Simulation summary

Calculations on ZrHf4N5 in I4/mmm with LDA (remark: doubtful: it includes the strain energy of another functional's geometry) yield a ΔHf of -2.41 eV per atom.
With SevenNet-0 (machine-learned potential), we obtain for KLaZrSnO6 in I4/mmm a Hill-averaged shear modulus GH of 77.01 GPa, a Young's modulus (Voigt–Reuss–Hill average) of 197.6 GPa and a frequency of the highest optical mode at Γ in the computed cell of 764.3 cm⁻¹.
With GGA-PBE, we obtain for the (010) surface of FeB-type zirconium monosilicide (7.5 Å thick) (remark: doubtful: it includes the strain energy of another functional's geometry) a γ_surf of 1.82 J m⁻².
With GGA-PBE, we obtain for a (111) film of Au (about 7 Å thick, with Fe for the outermost Au) a net magnetization of 2.03 μ_B/atom.
Calculations on the (10-10) surface of hcp aluminum (9.9 Å thick) with MS2 (remark: doubtful: it includes the strain energy of another functional's geometry) yield a γ_surf of 0.99 J m⁻². Experiment gives Al (Fm-3m) a mean surface energy of 1.14 J/m² (at 23-32% of melting temperature, possibly oxidized surface, void annealing).
Calculations on a sheet of In2TeSe in R3m (1 layer) with PBE+D3 yield a ΔHf of -0.37 eV per atom.
With PBE+D4, we obtain for Cd2BaSb2 in P-3m1 (remark: doubtful) a density of states within about 0.2 eV of the Fermi energy of 0.044 states/eV per atom.
Calculations on a neutral Sc vacancy in Y2Sc2InN5 in R-3m (30-atom cell) with BLYP (remark: doubtful: the moment doesn't fit the electron count, so bands are partly filled on this k-mesh) yield a total magnetic moment per cell of 2.031 μ_B and a maximum local spin moment of 0.291 μ_B.
Calculations on Co4Fe in C2/m with GGA-PBEsol yield a ΔHf of 0.03 eV per atom.
Calculations on PtCuAl2 in P4/mmm with GGA-PBEsol yield a B0 of 168 GPa.
With GGA-PBE, we obtain for Ta2SiGe in Pmmm an a-axis lattice constant of 3.891 angstrom, a lattice constant b of 3.538 angstrom, a c-axis length of 4.778 angstrom, a ρ of 11.68 g/cm^3, a mean nearest-neighbour distance of 2.630 angstrom and a Ta–neighbour distance averaged over the 4 closest atoms of 2.630 angstrom.
Calculations on a thin film exposing the (100) face of TiHfSi2 (film thickness ~7 Å, plane indexed on the ordered lattice, Nb replacing the outermost Ti atoms) with GGA-PBE yield a density of states within about 0.2 eV of the Fermi energy of 0.668 states/eV per atom.